First-principles data

| Formula | Symmetry | Theory | Remark | Magnetic moment [μB/atom] |
|---|---|---|---|---|
| BaAgCl4 | Cmc21 | r²SCAN+rVV10 | - | 0.00 |
| TiGe3 | Pmma | r²SCAN | - | 0.00 |
| rhombohedral Fe3Co4 | R3 | r²SCAN | - | 2.19 |
| cubic AlB3N4 | P-43m | r²SCAN | - | 0.00 |
| orthorhombic MnFeVO5 | Pnma | r²SCAN+U | - | 0.00 |
| hexagonal Zr2Mn3Ga | P6_3/mmc | r²SCAN | - | 0.00 |
| tetragonal LaFe2Si2 | I4/mmm | r²SCAN | - | 0.00 |
| cubic pyrochlore Bi2Ti2O7 | - | HSE | - | 0.00 |
| monoclinic Tm4ScOsTe4 | Cm | r²SCAN+rVV10 | 4f moments left out | 0.10 |
| tetragonal Mn2HTeBr | I4mm | r²SCAN+rVV10 | - | 0.00 |
| tetragonal ZrRuF8 | P4/mmm | r²SCAN+rVV10 | - | 0.00 |
| HfTiO4 | P21/c | r²SCAN+U | - | 0.00 |